First-principles data

With HSE06 on r²SCAN geometries, we obtain for an O atom (bonded to 2 In and 2 Ga at 1.93 to 2.44 Å) in amorphous InGaZnO4 (defect-free, quenched sample 6) (remark: such values missed their lab check; a learned potential made the glass) a C_Q(¹⁷O) of 3.87 MHz.